First-principles data

B3LYP-D4/C-PCM with no outer waters run on [Cu(OH)(H2O)5]⁺(aq), octahedral, S = 1/2 finished: bond length from Cu to hydroxide = 1.881 Å, shortest bond length from Cu to water = 2.039 Å, longest bond length from Cu to water = 2.335 Å
ωB97X-D3(BJ) run on gaseous SnCl2I2⁻, doublet, anion of: dichlorodiiodotin finished: zero-point energy = 0.079 eV, lowest harmonic wavenumber = 30 cm-1, highest harmonic wavenumber = 326 cm-1
r2SCAN+rVV10//rev-vdW-DF2 run on the reaction cyclo[CCH2CH2CHCH(O)CH2CH2CH]* → cyclo[CCCH2CH2CH(O)CHCH2CH2]* + H* on Ir(211) (remark: not checked against measurements) finished: reaction energy (each species adsorbed separately) = -0.77 eV
rev-vdW-DF2 with HSE06 band edges run on rhombohedral YOF, H on the O site, chemical potentials referenced to the elemental phases (remark: not checked against measurements) finished: formation energy with Fermi level in mid gap = 4.20 eV, most stable charge with Fermi level in mid gap = 1 e
PBE0-D3(BJ)//ωB97X-D3(BJ) run on gas-phase dissociative ionization e⁻ + ZrCl(OEt) → Zr(OEt)⁺ + Cl + 2 e⁻ (remark: not checked against measurements; a ground state's spin is unsure) finished: thermochemical threshold energy at 0 K = 11.02 eV
r2SCAN meta-GGA run on a-InGaZnO4 at a low density of 5.53 g/cm³, In atom (neighbours O at 2.06, 2.08, 2.10, 2.21 and 2.40 Å; nearest metal Ga at 3.00 Å; 4.39 Å from the defect) at an O vacancy holding one H (charge 0; as H on metal; the missing O was bonded to 2 In and 1 Ga; nearest metals In at 1.9 Å, Ga at 2.0 Å, In at 2.2 Å, Zn at 3.9 Å and Zn at 3.9 Å) (remark: not checked against measurements; a learned potential made the glass; this method's Ga and In couplings were 30 to 70% too small in two measured radicals; the isotropic part lacks core polarization; this form is never the stable one in HSE06) finished: isotropic ¹¹⁵In hyperfine coupling = 104 MHz, principal ¹¹⁵In hyperfine value (smallest in size) = 103 MHz, principal ¹¹⁵In hyperfine value (middle in size) = 104 MHz, principal ¹¹⁵In hyperfine value (largest in size) = 105 MHz
ωB97M-V//ωB97X-D3(BJ) run on gas-phase dissociative electron attachment e⁻ + AlMe(NCO) → AlMe + NCO⁻ (remark: not checked against measurements) finished: thermochemical threshold energy at 0 K = 0.13 eV
optB88-vdW//r2SCAN+rVV10 run on OH-terminated amorphous SiO2 (4.1 OH nm⁻²), MoO2Cl2 adsorbed on a full inhibitor layer of acetic acid (bound by AcOH + OH* → C2H3O2* + H2O; 3.4 per nm²), surface cell area 1.45 nm² (remark: not checked against measurements; one patch of a glass that a learned potential made; the slab has a lower form) finished: molecular adsorption energy (negative if bound) = -0.81 eV
r2SCAN+rVV10 run on (Al, Ta):ZrO2, antipolar orthorhombic Pbca, Al/(all cations) = 12.5%, Ta/(all cations) = 12.5%, fully relaxed, single Zr24Al4Ta4O64 SQS finished: volume per cation site = 32.42 Å³
optB88-vdW//rev-vdW-DF2 run on the reaction CCCH2O* → CCCHO* + H* on Cu(111) (remark: the same calculation in rev-vdW-DF2 missed its lab check) finished: activation barrier from the adsorbed reactant = 1.15 eV
transition-state theory on optB88-vdW//r2SCAN+rVV10 run on bare Mo(110) surface, reaction Ru(tmm)(CO)3 → Ru(tmm)(CO)2* + CO* (Ru(tmm)(CO)3 = tricarbonyl(trimethylenemethane)ruthenium) at a full inhibitor layer of bis(dimethylamino)dimethylsilane (bound by SiMe2(NMe2)2 → SiC6H17N2* + ½ H2; 2.0 per nm²), supercell area 1.54 nm², p_gas = 10 Pa (remark: not checked against measurements; from a constrained structure, not a true saddle; the inhibitors move aside, over an unknown barrier; the rate leaves out the wait in a deeper state, so may be far too fast; the top may be a constrained point on the way into the layer; with estimated vibrations) finished: log10 of the net rate per site in s⁻¹, ignoring competing reactions (150 °C) = 3.9, log10 of the net rate per site in s⁻¹, ignoring competing reactions (250 °C) = 2.9, log10 of the net rate per site in s⁻¹, ignoring competing reactions (350 °C) = 2.1
r2SCAN+rVV10//rev-vdW-DF2 run on adlayer of EtCp on Ni-terminated δ-Ni2Si(100) (axes b < a < c), supercell area of 1.57 nm² (remark: not checked against measurements) finished: mean formation energy per adsorbate (0.6 per nm², against CH4(g) and H2(g)) = 6.09 eV, mean formation energy per adsorbate (1.3 per nm², against CH4(g) and H2(g)) = 6.12 eV, mean formation energy per adsorbate (1.9 per nm², against CH4(g) and H2(g)) = 6.17 eV, mean formation energy per adsorbate (2.5 per nm², against CH4(g) and H2(g)) = 6.44 eV, mean formation energy per adsorbate (3.8 per nm², against CH4(g) and H2(g)) = 7.23 eV
HSE06-D3(BJ)//r2SCAN+rVV10 run on GaAs(110) surface, no adsorbates or surface termination groups, reaction Hf(NMe2)4 → Hf(NMe2)3* + NMe2* (dissociative adsorption), 1.35 nm² supercell (remark: not checked against measurements) finished: adsorption energy before reaction (negative if bound) = -2.27 eV, reaction energy (from the separated reactants to the product) = -1.53 eV, reaction energy (from the separated reactants to the product, at the best site found) = -1.99 eV
transition-state theory on optB88-vdW//r2SCAN+rVV10 run on hydroxylated monoclinic ZrO2(-111), with 4.5 bridging OH per nm², reaction O-H* + MoO2Cl2 → O-MoO2Cl* + HCl at a full inhibitor layer of acetylacetone (enol) (bound by Hacac + OH* → C5H7O2* + H2O; 3.0 per nm²), 1.33 nm² cell, gas at 10 Pa (remark: not checked against measurements; with estimated vibrations) finished: log10 of the net rate per site in s⁻¹, ignoring competing reactions (250 °C) = -5.0, log10 of the net rate per site in s⁻¹, ignoring competing reactions (400 °C) = -4.2, log10 of the net rate per site in s⁻¹, ignoring competing reactions (550 °C) = -3.7
optB88-vdW//rev-vdW-DF2 run on Cp adsorbed on Ru(10-11) (remark: the same calculation in rev-vdW-DF2 missed its lab check) finished: formation energy (against CH4(g) and H2(g)) = 3.47 eV
PBE0-D4//rev-vdW-DF2 run on Ga(CH5N)H3(cr) (SMILES code CN for CH5N), molecular crystal, sp. gr. C2/c, Z(primitive) = 4 (remark: the same calculation in rev-vdW-DF2 missed its lab check on differences between like compounds; melting and decomposition are ignored; this method overstates metal-organics' vapor pressures, on average over tenfold) finished: log10 of the vapor pressure in Pa (0 °C) = -1.0, log10 of the vapor pressure in Pa (25 °C) = 0.4, log10 of the vapor pressure in Pa (50 °C) = 1.4, log10 of the vapor pressure in Pa (100 °C) = 3.2, sublimation temperature at a vapor pressure of 1 Torr = 341 K